{"compound": "monoclinic Ge1 Mg2 N4 Si1", "space_group": "No. 7", "system": "-2% [100] uniaxial strain", "method": "DFT (LDA)", "directionally averaged hole effective mass (harmonic mean) [m₀]": 1.465, "energy relative to the unstrained structure [meV atom⁻¹]": 3.573, "uniaxial stress (+ tensile, − compressive) [GPa]": -4.995}
{"compound": "tetragonal O2 Sn1 Zn1", "space_group": "No. 99", "method": "DFT (r2SCAN)", "electron effective mass [m₀]": 0.53}